{"compound": "In2B3Sb5", "space_group": "R3m", "method": "LDA", "remark": "doubtful", "density of electronic states g(E) within roughly 0.2 eV on either side of the Fermi level [states/eV per atom]": 0.416}
{"compound": "CoAl₇", "space_group": "Fm3̄m", "method": "SOGGA", "remark": "without LO-TO splitting", "ω_max(Γ) [cm⁻¹]": 407}
{"compound": "Mg₃ZnY₂Si₄", "space_group": "Fmmm", "method": "HSE12", "atomic volume [Å3/atom]": 19}
{"compound": "Hf5Ta", "space_group": "P-62m", "method": "r2SCAN", "remark": "without LO-TO splitting", "ω_max(Γ) [cm⁻¹]": 161}
{"compound": "Ca₂TeI₂", "space_group": "R3̄m", "method": "rVV10", "E_form [eV atom⁻¹]": -1.9}
{"compound": "MgZnO₂", "space_group": "I4₁/amd", "system": "-2.25% biaxial strain in the (001) plane, other dimensions held", "method": "PET-MAD-S 1.6+D3(BJ) (machine-learned potential)", "strain energy [meV/atom]": 12.84, "⟨σ_∥⟩ (tension positive) [GPa]": -10.37}
{"compound": "Ag2CdZrS4", "space_group": "I-42m", "system": "-0.5% biaxial strain in the (100) plane", "method": "LDA", "computed band gap [eV]": 1.1}
{"compound": "Ti2VRh", "space_group": "P4/mmm", "method": "PBEsol", "E_form [eV atom⁻¹]": -0.5}
{"compound": "KNaMgTe₂", "space_group": "I4̄m2", "method": "WC", "remark": "without LO-TO splitting", "ω_max(Γ) [cm⁻¹]": 258}
{"compound": "Nb₂WTiC₄", "space_group": "Cm", "method": "HISS+SOC", "atomic volume [Å3/atom]": 11}
{"compound": "rhombohedral WS₂", "system": "+1.2% uniaxial strain along [1-100]", "method": "DD-RSH-CAM", "computed band gap [eV]": 1.6, "experiment": "unstrained WS2 (3R, R3m): optical gap = 2.07 eV"}
{"compound": "YZrTe", "space_group": "P4/nmm", "method": "MACE-MPA-0 (machine-learned potential)", "frequency of the lowest Γ-point optical mode (negative values denote imaginary frequencies) [cm⁻¹]": 67.18}
{"compound": "Rb2PdF3Cl", "space_group": "Amm2", "system": "+6.75% shear strain between [001] and [010]", "method": "SevenNet-l3i5 (machine-learned potential)", "frequency of the lowest Γ-point optical mode (negative values denote imaginary frequencies) [cm⁻¹]": 51.18}
{"compound": "Sn₅SSe₃Te", "space_group": "R3m", "method": "AM05", "remark": "doubtful: it includes the strain energy of another functional's geometry", "E_form [eV atom⁻¹]": -0.4}
{"compound": "Zr₂WMo", "space_group": "P4mm", "method": "PBEsol", "density of electronic states g(E) within roughly 0.2 eV on either side of the Fermi level [states/eV per atom]": 0.977, "Hill shear modulus [GPa]": 65.65, "E_VRH [GPa]": 172.2, "c11 [GPa]": 315.9, "c12 [GPa]": 92.89, "c13 [GPa]": 106.2}
{"compound": "HfNb₂C₂", "space_group": "Immm", "method": "PBEsol", "Debye temperature from elastic constants [K]": 527.3}
{"compound": "GeSSe", "space_group": "Pmn2₁", "method": "rev-vdW-DF2", "remark": "without LO-TO splitting", "ω_max(Γ) [cm⁻¹]": 336}
{"compound": "PtPdNi2Si2", "space_group": "P4mm", "method": "PBEsol", "electron-phonon resistivity at 300 K [μΩ·cm]": 11}
{"compound": "Na2YScSeS3", "space_group": "Pm", "method": "PBEsol", "mean clamped-ion dielectric constant": 6.075, "isotropically averaged refractive index n(λ → ∞)": 2.465}
{"compound": "ZnAsS₃", "space_group": "C2/m", "system": "+0.5% biaxial strain in the (001) plane", "method": "r2SCAN+D3(BJ)", "frequency of the lowest Γ-point optical mode (negative values denote imaginary frequencies) [cm⁻¹]": 51.41}
{"compound": "CaCdCu", "space_group": "P4/nmm", "method": "TM", "remark": "doubtful: it includes the strain energy of another functional's geometry", "E_form [eV atom⁻¹]": 0.0}
{"compound": "NaGa₄", "space_group": "I4/mmm", "method": "LDA", "density of electronic states g(E) within roughly 0.2 eV on either side of the Fermi level [states/eV per atom]": 0.205}
{"compound": "Ti₂WC₂", "space_group": "R3m", "method": "r2SCAN+SOC", "E_form [eV atom⁻¹]": -0.8}
{"compound": "YNbN₂", "space_group": "P6₃/mmc", "system": "+4.5% biaxial strain in the (0001) plane, other dimensions held", "method": "HSE06", "computed minimum direct energy gap [eV]": 0.862, "strain energy [meV/atom]": 85.42, "⟨σ_∥⟩ (tension positive) [GPa]": 23.06}
{"compound": "Hf₂GaB₆", "space_group": "P6/mmm", "method": "HSE06", "computed band gap [eV]": 0.0}
{"compound": "Mg₄RhAu", "space_group": "P4/mmm", "method": "HSE12s", "density of electronic states g(E) within roughly 0.2 eV on either side of the Fermi level [states/eV per atom]": 0.210}
{"compound": "Ag2Zn2TeO6", "space_group": "C2/m", "method": "r2SCAN", "remark": "without LO-TO splitting", "ω_max(Γ) [cm⁻¹]": 667}
{"compound": "TaVWRu", "space_group": "P4mm", "method": "r2SCAN", "E_form [eV atom⁻¹]": -0.3}
{"compound": "Ni₂AlSi₂", "space_group": "P3̄m1", "method": "r2SCAN", "frequency of the lowest Γ-point optical mode (negative values denote imaginary frequencies) [cm⁻¹]": 101.5}
{"compound": "MnSiO₃", "space_group": "R3̄", "method": "HSE06", "computed minimum direct energy gap [eV]": 5.457, "maximum site-projected spin moment [Bohr magnetons]": 4.320}
{"compound": "Mg3CuZn2", "space_group": "P4/mmm", "method": "r2SCAN+D3(BJ)+SOC", "E_form [eV atom⁻¹]": -0.1}
{"compound": "Ga5BN6", "space_group": "P3m1", "method": "PBEsol", "frequency of the lowest Γ-point optical mode (negative values denote imaginary frequencies) [cm⁻¹]": 72.92, "mean clamped-ion dielectric constant": 5.826, "isotropically averaged refractive index n(λ → ∞)": 2.414, "birefringence Δn (n_e − n_o)": -0.014}